Calculated properties

1. Mo2VB4 (Immm, no. 71): DFT-r2SCAN atomic volume 9 Å3/atom
2. ZnMnO5As (Pnma, no. 62): r2SCAN+U stiffness matrix element C44 58.1 GPa, stiffness matrix element C55 28.3 GPa, stiffness matrix element C66 10.6 GPa
3. FeK3F6 (Fm-3m, no. 225): r2SCAN+U energy above the convex hull 34 meV/atom, crystallographic density Dx 2.81 g/cm^3
4. ZnRhRuMn (F-43m, no. 216): DFT-r2SCAN logarithmic volume derivative of the magnetic moment 1.19, bulk modulus (K) 198 GPa